First-principles data

formula	symmetry	method	remark	result
PbFe2HfO6	Pmn21	r2SCAN+rVV10	not the ground state	largest spin moment on one atom 4.043 μB
Sr₃BeN₂O	P4/mmm	DFT (LDA)	-	hole mass (harmonic mean over directions) 0.695 m_e